Simulation summary

According to transition-state theory on HSE06-D3(BJ)//r²SCAN+rVV10, tricarbonyl(2,3-dimethylbutadiene)ruthenium adsorbed on a full inhibitor layer of trimethoxy(propyl)silane (bound by Si(nPr)(OMe)3 + H* → SiC5H13O2* + CH4O; 2.8 per nm²), less one molecule per cell, on amorphous SiO2 film surface with an areal OH density of 4.1/nm² (supercell area of 1.45 nm²) (remark: not checked against measurements; one patch of a glass that a learned potential made; the slab has a lower form; with estimated vibrations) has an Arrhenius activation energy of molecular desorption at 250 °C of 0.81 eV, a decadic logarithm of the molecular desorption rate constant in s⁻¹ at 150 °C of 8.7, a decadic logarithm of the molecular desorption rate constant in s⁻¹ at 250 °C of 10.6 and a decadic logarithm of the molecular desorption rate constant in s⁻¹ at 350 °C of 11.9.